Computed values

ZrMoC2 (R-3m) was studied in DFT-r2SCAN, where its density equals 7.62 g/cm³, its energy above competing phases equals 103 meV/atom, its cohesive energy equals 7.12 eV/atom and its states at Fermi level equals 0.31 per eV per atom. BaPb2P2 (P-3m1) was studied in r²SCAN+rVV10, where its volume equals 30.7 Å³/atom. Within r²SCAN+rVV10, Au1 I1 (#141) is found to have a density of 7.88 g/cm³, an energy above competing phases of 56 meV/atom and a cohesive energy of 2.61 eV/atom. When Au1 I1 (P42/ncm) is measured, the cohesive energy is 501 kJ/mol (heats of formation). When Au1 I1 (tetragonal, P42/ncm) is measured, the density is 8.25 g/cm³. Within r²SCAN+rVV10 with independent particles and r²SCAN+rVV10's gap, where absorption reaches 1 per μm, GeSeS (Pmmn) (remark: by direct transitions alone, 0.83 eV above the indirect gap) is found to have a photon energy at which absorption reaches 1 per μm of 1.25 eV.